DFT results

monoclinic TiSi2O6 (space group C2/c) was studied in r²SCAN, where its epitaxial strain on Si(001) (best simple match) equals 10.5 %.